DFT results

conversion of surface-bound Al(CH3)3Cl and WCl4 into surface-bound Al(CH3)2Cl and W(CH3)Cl4 on W(110)
functional: harmonic transition-state theory on RPBE//rev-vdW-DF2
remark: a bond is so stretched that an adsorbate may be little more than its pieces; the barrier may be far too high, as the path may not begin at the reactant's lowest pose; the path may not begin at the reactant's pose; only an estimate, as no saddle converged
log10 of the forward rate constant in s⁻¹ at 200 °C, per site at unit coverages: -2.9
log10 of the forward rate constant in s⁻¹ at 300 °C, per site at unit coverages: 0.1
log10 of the forward rate constant in s⁻¹ at 400 °C, per site at unit coverages: 2.2